Task: estimate the r²SCAN result for the I2 stacking fault on (0001) in AlN (space group P6_3mc) (in-plane biaxial strain of +2% (positive = tensile), periodic array with 49 Å spacing) (remark: not checked against measurements).
Answer: computed decrease in band gap 0.289 eV, valence band maximum relative to that of the perfect crystal 0.079 eV and conduction-band-edge shift with respect to the defect-free crystal, ΔE_CBM -0.210 eV

Q: What does HSE06 on r2SCAN geometries give for the inclusion of four hexagonally stacked layers on (111) in BP (space group F-43m) (both faces together, repeated every 50 Å) (remark: not checked against measurements; a shift away from the gap comes only from the repetition)?
A: The computed decrease in band gap is 0.108 eV, the valence band maximum relative to that of the perfect crystal is 0.148 eV and the conduction-band-edge shift with respect to the defect-free crystal, ΔE_CBM is 0.040 eV.

Q: What does HSE06 on r2SCAN geometries give for the I2 stacking fault on (0001) in ZnO (space group P6_3mc) (biaxially compressed by 2% in the plane, recurring with a period of 48 Å) (remark: not checked against measurements)?
A: The computed decrease in band gap is 0.033 eV, the valence band maximum relative to that of the perfect crystal is 0.016 eV, the conduction-band-edge shift with respect to the defect-free crystal, ΔE_CBM is -0.017 eV and the computed band gap of the perfect crystal is 2.523 eV.

Q: What does r²SCAN give for the intrinsic stacking fault on (111) in SiC (space group F-43m) (image separation of 50 Å) (remark: not checked against measurements; a shift away from the gap comes only from the repetition; not converged with the faults' spacing)?
A: The computed decrease in band gap is 0.034 eV, the valence band maximum relative to that of the perfect crystal is 0.060 eV and the conduction-band-edge shift with respect to the defect-free crystal, ΔE_CBM is 0.026 eV.

Q: What does TASK on r2SCAN geometries give for the coherent twin boundary on (111) in AlSb (space group F-43m) (rotational twin, 2% biaxial compressive strain in-plane, periodic images 36 Å apart) (remark: not checked against measurements; a shift away from the gap comes only from the repetition)?
A: The computed decrease in band gap is -0.042 eV, the valence band maximum relative to that of the perfect crystal is 0.010 eV and the conduction-band-edge shift with respect to the defect-free crystal, ΔE_CBM is 0.052 eV.

Q: What does r²SCAN give for the intrinsic stacking fault on (111) in ZnSe (space group F-43m) (3% tensile strain normal to the plane, including the work done against the constant normal stress, periodic repeat of 47 Å) (remark: not checked against measurements; a shift away from the gap comes only from the repetition)?
A: The computed decrease in band gap is -0.003 eV, the valence band maximum relative to that of the perfect crystal is 0.004 eV and the conduction-band-edge shift with respect to the defect-free crystal, ΔE_CBM is 0.007 eV.

Task: estimate the HSE06 on r2SCAN geometries result for the shifted antiphase boundary on (110) in InP (space group F-43m) (with a lateral rigid-body shift off the ideal structure, periodically repeated every 30 Å) (remark: not checked against measurements; a shift away from the gap comes only from the repetition).
Answer: computed decrease in band gap 0.117 eV, valence band maximum relative to that of the perfect crystal 0.153 eV and conduction-band-edge shift with respect to the defect-free crystal, ΔE_CBM 0.036 eV

Task: estimate the TASK on r2SCAN geometries result for the shifted antiphase boundary on (110) in ZnS (space group F-43m) (with a lateral rigid-body shift off the ideal structure, periodically repeated every 31 Å) (remark: not checked against measurements; a shift away from the gap comes only from the repetition).
Answer: computed decrease in band gap 0.076 eV, valence band maximum relative to that of the perfect crystal 0.103 eV and conduction-band-edge shift with respect to the defect-free crystal, ΔE_CBM 0.027 eV

Q: What does HSE06 on r2SCAN geometries give for the shifted antiphase boundary on (110) in GaAs (space group F-43m) (with a lateral rigid-body shift off the ideal structure, periodically repeated every 30 Å) (remark: not checked against measurements; a shift away from the gap comes only from the repetition)?
A: The computed decrease in band gap is 0.135 eV, the valence band maximum relative to that of the perfect crystal is 0.159 eV and the conduction-band-edge shift with respect to the defect-free crystal, ΔE_CBM is 0.024 eV.

Q: What does r²SCAN give for the coherent twin boundary on (111) in ZnTe (space group F-43m) (rotation-type twin, normal tensile strain ε_⊥ = 3%, enthalpy at the fixed stress of that strain, twin-to-twin separation 36 Å) (remark: not checked against measurements; a shift away from the gap comes only from the repetition)?
A: The computed decrease in band gap is 0.000 eV, the valence band maximum relative to that of the perfect crystal is 0.004 eV and the conduction-band-edge shift with respect to the defect-free crystal, ΔE_CBM is 0.004 eV.

Q: What does HSE06 on r2SCAN geometries give for the inversion domain boundary of the type IDB* on (10-10) in GaN (space group P6_3mc) (biaxially compressed by 2% in the plane, recurring with a period of 31 Å) (remark: not checked against measurements; a shift away from the gap comes only from the repetition)?
A: The computed decrease in band gap is -0.011 eV, the valence band maximum relative to that of the perfect crystal is -0.006 eV and the conduction-band-edge shift with respect to the defect-free crystal, ΔE_CBM is 0.005 eV.

Q: What does TASK on r2SCAN geometries give for the intrinsic stacking fault on (111) in GaSb (space group F-43m) (3% tensile strain normal to the plane, including the work done against the constant normal stress, periodic repeat of 51 Å) (remark: not checked against measurements; a shift away from the gap comes only from the repetition)?
A: The computed decrease in band gap is 0.006 eV, the valence band maximum relative to that of the perfect crystal is 0.015 eV and the conduction-band-edge shift with respect to the defect-free crystal, ΔE_CBM is 0.009 eV.